Q: What does MGGAC give for Al<sub>2</sub>BP<sub>3</sub> (I-4m2) (shear strain of +6.75% between the [110] and [001] directions)?
A: The theoretical VBM–CBM gap is 1.3 eV.